Calculated properties

| formula | system | method | remark | result |
|---|---|---|---|---|
| clean W(110) surface | Mo atom (in Cl4Mo; bonded to 4 Cl, and to 2 W of the surface) of the adsorbed product of the step MoCl5 → MoCl4* + Cl*, coverage 0.88 per nm² | r2SCAN+rVV10 | the product may have lower forms | shortest Mo–Cl bond length 2.44 Å; maximum Mo–Cl bond length 2.59 Å; Mo–W bond length to the surface 2.50 Å; height above the topmost non-hydrogen atom of the adsorbate-free surface 2.1 Å |
| tetragonal (P42/nmc) Hf0.5Zr0.5O2 with Ca on 3.12% of the cation sites and compensating vacancies on 1.56% of the O sites | clamped to the polar phase's (001) plane at 0% biaxial strain, in its own lowest orientation, one quasi-random Zr16Hf15CaO63 cell | DFT-PBEsol | the same calculation in r2SCAN+rVV10 missed its lab check; functionals disagree widely | direction-averaged clamped-strain static permittivity 70.5; zero-frequency out-of-plane permittivity, strain-clamped, with in-plane fourfold axis 93.7; smallest principal component of the clamped static dielectric tensor 20.2; middle eigenvalue of the static dielectric tensor at fixed strain 92.0; largest principal low-frequency dielectric constant, clamped (fixed strain) 99.2 |